First-principles data

Within r2SCAN+rVV10, amorphous Sb33Ge32S35 (remark: a learned potential made the glass; its conductivities tend to be high) is found to have a Cahill-Pohl minimum thermal conductivity at 300 K of 0.38 W/(m K), a Cahill-Pohl minimum thermal conductivity at high temperature of 0.39 W/(m K), a longitudinal speed of sound of 2.94 km/s and a transverse speed of sound of 1.66 km/s.

amorphous Al<sub>0.67</sub>La<sub>0.33</sub>O<sub>1.5</sub> was studied in r2SCAN+rVV10 (remark: a learned potential made the glass; this method failed its lab check; its conductivities tend to be low), where its Allen-Feldman thermal conductivity at 300 K equals 0.888 W/(m K) and its thermal diffusivity at 300 K equals 0.398 mm²/s.